r²SCAN predicts that rhombohedral La5Ir2B6 (space group R-3m, No. 166) has a mass density of 8.08 g/cm^3, a signed distance to the hull of all other phases (positive above) of 100 meV atom⁻¹, a cohesive energy (E_coh) of 6.03 eV per atom and a DOS(EF) of 0.40 per eV per atom.